First-principles data

Within DFT-r2SCAN, an O atom (bonded to 1 Ga and 3 Zn; 2.77 Å from the defect) at interstitial H (charge -1; as H on metal; nearest metals In at 1.8 Å, Ga at 1.9 Å, Zn at 2.5 Å, Zn at 3.2 Å and In at 3.3 Å) in In-Ga-Zn oxide (amorphous, 2:1:3 metal atomic ratio) (remark: not checked against measurements; a learned potential made the glass; usually not the lowest form at this charge; includes a lasting rearrangement of the glass; without the cell's charged background, about 0.2 eV higher per unit of positive charge; with the core hole its sign may differ) is found to have an initial-state O 1s binding-energy shift (relative to its element's mean in the defect-free film) of -0.21 eV and an initial-state O 1s binding-energy shift (relative to the same atom without the defect) of -0.08 eV.
Within r²SCAN+rVV10//rev-vdW-DF2, atomic Si adsorbed on Si-terminated IrSi(011) (axes b < a < c) precovered with 12.7 Si per nm² (1.57 nm² cell) (remark: the same calculation in rev-vdW-DF2 missed its lab check on clean surfaces; the surface itself rearranges) is found to have a formation energy (against SiH4(g) and H2(g)) of -0.37 eV and a change in adsorption energy from the clean surface (positive if weaker) of 0.30 eV.
Within DFT-r2SCAN, an H atom (neighbours Zn at 1.80 Å (which has 3 O), In at 1.87 Å (5 O), In at 2.38 Å (4 O); nearest O at 2.63 and 2.75 Å) at an O vacancy holding one H (charge 0; as H on metal; the missing O was bonded to 3 In and 1 Zn; nearest metals Zn at 1.9 Å, In at 2.0 Å, In at 2.3 Å, In at 2.6 Å and Zn at 3.7 Å) in In-Ga-Zn oxide (amorphous, 1:1:2 metal atomic ratio) (remark: a learned potential made the glass; it may ionize in a larger cell; this form is never the stable one in HSE06) is found to have a net s spin on the atom (in its PAW sphere) of 0.019 electrons.
Within PBEsol on HSE06 geometries, the lutetium-carbon pair (Lu_{Hf}–C_{O}) in monoclinic HfO2 (space group P21/c, #14) (charge 0, spin 1/2, on the O site with 3 Hf at a mean 2.08 Å, about C1 symmetry, nucleus: Hf with 7 O at 2.04 to 2.24 Å, 3.14 Å from the atom with the most spin) is found to have a net spin on the atom (in its Voronoi cell) of 0.012 electrons.
Within TASK, Ga on Hf's site near the interface of amorphous HfO2 on amorphous InGa3Zn2O8 (0.8 Å into the amorphous HfO2 from interface 2, at a site bonded to 6 O) (remark: one site in one model; a metastable level in HSE06; involves a charge at which the stack's own anions bond to each other; the same calculation in HSE06 missed its lab check) is found to have a transition level above valence band of amorphous InGa3Zn2O8 (+1/0) of 0.43 eV.
A C atom (bonded to 2 H and C, and to 2 Ru of the surface) of intact adsorbed C2H2 on H/Ru(0001) (1 ML, fcc hollow) (coverage 0.99 per nm²) was studied in RPBE ΔSCF on r²SCAN+rVV10 geometries (remark: at best metastable, as a reacted form is lower; a bond of the surface opens), where its core-level C 1s binding energy (from the Fermi level, calibrated to one measured line) equals 283.96 eV.
Within PBEsol (partly with r²SCAN force constants) + T-matrix and Boltzmann transport, an iron-on-gallium substitution (Fe_{Ga}) in alpha-Ga2O3 (space group R-3c, #167) (charge +2, 3 unpaired electrons, no free-carrier scattering, averaged over directions) (remark: the same calculation in r2SCAN missed its lab check on dopants that give free carriers; the defect's scattering is probably a little low; leaves out scattering by the defect's spin or reorientation) is found to have a threshold defect concentration (lowering the lattice thermal conductivity at 300 K by 10%) of 1.1e+20 cm⁻³.
Within harmonic transition-state theory on rev-vdW-DF2, CHCN* → CH* + CN* on the Al/Cu-terminated η2-CuAl(001) surface, indexed with b < c < a (remark: this method missed its lab check on barriers) is found to have a log10 of the forward rate constant in s⁻¹ (200 °C) of -8.2, a log10 of the forward rate constant in s⁻¹ (300 °C) of -4.4, a log10 of the forward rate constant in s⁻¹ (400 °C) of -1.7 and a log10 of the backward rate constant in s⁻¹ (300 °C, per site at unit coverages) of 0.5.
Within DD-PBE0 on HSE06 geometries, C on Al's site next to Ga on Al's site in alpha-Al2O3 (space group R-3c) (charge +2, spin 1/2, about C1 symmetry, nucleus: O with 4 Al at 1.88 to 2.04 Å, 2.43 Å from the atom with the most spin) is found to have an isotropic ¹⁷O hyperfine coupling a of -26.5 MHz, an axial ¹⁷O hyperfine coupling b (A∥ = a + 2b) of -25.0 MHz, a quadrupole coupling eQVzz/h of ¹⁷O of -0.94 MHz and a net spin on the atom (in its Voronoi cell) of 0.141 electrons.
a single Cl-for-O substitution in an amorphous oxide with cation composition In:Ga:Zn = 3:2:1 (at an O site originally bonded to Ga at 1.88 Å, Ga at 1.89 Å, In at 2.25 Å, In at 2.29 Å) was studied in DFT-HSE06 (remark: a learned potential made the glass; not checked against measurements; one site in one model; includes a lasting rearrangement of the glass), where its reaction energy of filling the O vacancy (negative if favourable) (from ½Cl2, charge 0 when empty and +1 when filled, Fermi level at the conduction band minimum) equals -1.64 eV and its reaction energy of filling the O vacancy (negative if favourable) (from ½Cl2, charge +2 when empty and +1 when filled, Fermi level at the conduction band minimum) equals -2.05 eV.
the overall reaction PtF6(g) + 3 CH3CH2OH(g) → Pt(s) + 3 CH3CHO(g) + 6 HF(g) was studied in CCSD(T) with measured sublimation enthalpies, where its reaction enthalpy at 298 K equals -9.31 eV.
Within DD-r²SCAN, the vacancy-silicon pair (V_{O}–Si_{Hf}) in ordered Hf0.5Zr0.5O2 (space group Pc, #7) (on the O site with 2 Hf + 1 Zr neighbours at a mean 2.11 Å, net spin 1 μB at charge +1 and 0 μB at charge 0, in a metastable form at charge +1) (remark: it has rearranged away from the named sites; one charge is never the lowest (negative U)) is found to have a mass-weighted displacement ΔQ between the charge states (+1/0) of 3.30 amu^½ Å and a largest displacement of an atom between the charge states (+1/0) of 0.31 Å.
Within HSE06 at r²SCAN's lattice, the oxygen-gallium pair (O_{C}–Ga_{Si}) in 4H-SiC (4H polytype, charge 0, C1 symmetry, atom: the defect's O, with 2 Si and 1 Ga as neighbours) is found to have a single-atom (Einstein) wavenumber (stiffest axis, with all other atoms held) of 583 cm-1.
The zinc-silicon pair (Zn_{Ga}–Si_{Ga}) in InGaZnO4 (space group P2/m, #10) (with its cations ordered, net spin 1 μB at charge +1 and 0 μB at charge 0) was studied in HISS (remark: this method missed its lab check), where its transition level above valence band (+1/0) equals 0.84 eV and its transition level below conduction band (+1/0) equals 3.20 eV.
Within optB88-vdW//rev-vdW-DF2, Al(C2H5)3 adsorbed on Al-terminated Al3Ta(110) precovered with 7.2 Cl per nm² (1.4 nm² cell) (remark: the same calculation in rev-vdW-DF2 missed its lab check on clean surfaces; the surface itself rearranges; the layer rearranges into a lower form than its reference; an adsorbed state may be short-lived; it may split as it lands; may include a further rebuilding of the surface; it binds differently on the clean surface) is found to have a change in adsorption energy from the clean surface (positive if weaker) of 0.39 eV.
An ordered monolayer of the alcohol C4H10O (R-OH → RO* + H*, R = butyl, H* on a surface anion) on bare (-111) surface of the monoclinic polymorph of ZrO2 was studied in rev-vdW-DF2 (remark: not checked against measurements; a small difference, which magnifies errors; at one density or more, protons moved, so the layer isn't quite the equation's product), where its reaction energy per added molecule (on going from 2.25 to 4.51 per nm², negative if favourable) equals -1.3 eV.